DFT results

AsP3 [R3] was studied in r2SCAN, where its calculated direct gap Eg,dir equals 1.674 eV. rhombohedral BaNi4O8 [R-3m] was studied in r2SCAN, where its average volume per atom equals 13.6 Å³ per atom. cubic IrCo7 [Fm-3m] (at the lattice parameters of IrRh7) was studied in PBEsol, where its calculated band-gap energy equals 0.00 eV. In4Al3P6As [Cm] (on the lattice of In4Al3P6Sb) was studied in r2SCAN, where its lowest optical phonon frequency at Γ (imaginary shown as negative) equals 60.54 cm^-1, its average electronic part of the relative permittivity equals 8.896 and its long-wavelength refractive index n∞ averaged over polarisation directions equals 2.983. orthorhombic LaYRu2Co2B4 [C222] (uniaxially strained by +0.75% along [100]) was studied in r2SCAN, where its maximum first-shell Co–neighbour separation r_max equals 2.052 Å and its average strain perpendicular to the loading direction equals -0.166 %. Within HSE06, TaPt [P4/nmm] (+3% biaxial strain in the (100) plane, other dimensions held) is found to have a calculated band-gap energy of 0.00 eV. Measurements on unstrained TaPt (phase not stated) find a band gap of 0 eV (a metal, no gap). trigonal AuGeBi [P3m1] was studied in PBEsol, where its mass per unit volume equals 11.46 g/cm3, its average nearest-neighbor distance equals 2.681 Å, its unit cell dimension a equals 4.039 Å, its unit-cell edge length c equals 4.907 Å and its average distance from the Ge site to its 3 nearest neighbors equals 2.577 Å. Within HSE06, orthorhombic Sr4SiGeO8 [F222] is found to have a calculated band-gap energy of 5.35 eV. Within MACE-MPA-0 (machine-learned potential), tetragonal BaScSiF [P4/nmm] is found to have an average volume per atom of 25.3 Å³ per atom. trigonal Ga8TeSe7 [P3m1] was studied in MVS, where its calculated band-gap energy equals 1.71 eV. D022 NbAl3 [I4/mmm] (-2.4% biaxial strain in the (110) plane) was studied in PBEsol, where its lowest optical phonon frequency at Γ (imaginary shown as negative) equals 186.7 cm^-1. tetragonal Pd2AgZn [P4/mmm] (at the lattice parameters of Au2AgZn) was studied in r2SCAN (remark: doubtful), where its ⟨vF⟩ equals 10.11 10⁵ m/s. Within r2SCAN, orthorhombic In2S2Te [Immm] is found to have an average volume per atom of 27.4 Å³ per atom. cubic MgHfRuCu [F-43m] was studied in HSE06, where its bulk modulus K equals 137 GPa. orthorhombic Ga5AlP4Sb2 [Pmm2] was studied in MS1 (remark: doubtful), where its effective mass of electrons equals 0.15 mₑ. Within TPSS, cubic InCu4Sn [F-43m] (remark: doubtful: it includes the strain energy of another functional's geometry) is found to have a formation enthalpy of -0.01 eV per atom.